Simulation summary

At the GGA-PBEsol level, a neutral selenium-on-lead antisite (Se_{Pb}) in PbCdSeTe in R3m, #160 (28-atom cell, chemical potentials of the pure elements) shows a formation energy of 1.75 eV.

At the r²SCAN+rVV10 level, Cu substituting for Ni in hcp Ni in P63/mmc (1 in 36) shows a density of states within about 0.4 eV of the Fermi level of 1.402 states/eV per atom, a spin polarisation near the Fermi level of -78.14 %, a net spin moment of the cell of 23.39 μB and a largest spin moment on one atom of 0.728 μB.